First-principles data

compound	symmetry	functional	mean distance from the Tl site to its 6 nearest neighbours [Å]
NbO<sub>4</sub>Tl	P2/c, no. 13	HSE06	2.258